subsurface interstitial Cl under the Ni-terminated δ-Ni2Si(100) surface, axes b < a < c, 1.9 Cl atoms/nm², most stable site 2.15 to 4.3 Å deep by r2SCAN+rVV10 on rescaled rev-vdW-DF2 geometries (remark: the same calculation in rev-vdW-DF2 missed its lab check on pure metals; a whole plane shifted sideways, so it may depend on the slab's size; metastable, as a structure with a displaced host atom lies over 1 eV lower) => energy relative to Cl on the surface 8.22 eV